{"compound": "Te2O5", "space_group": "P21", "method": "r2SCAN+rVV10", "depth of the in-gap state of the self-trapped hole [eV]": 1.67, "self-trapped hole (STH) binding energy [eV]": 0.411}
{"compound": "HfGeO4", "space_group": "I41/a", "method": "r²SCAN", "depth of the in-gap state of the self-trapped hole [eV]": 1.56, "self-trapped hole (STH) binding energy [eV]": 0.50}
{"compound": "monoclinic zirconium tungstate", "space_group": "C2/c, #15", "method": "r²SCAN", "depth of the in-gap state of the self-trapped hole [eV]": 2.04, "self-trapped hole (STH) binding energy [eV]": 0.66}
{"compound": "triclinic Hf3ZrO8", "space_group": "P-1, #2", "method": "r²SCAN", "depth of the in-gap state of the self-trapped hole [eV]": 1.28, "self-trapped hole (STH) binding energy [eV]": 0.387}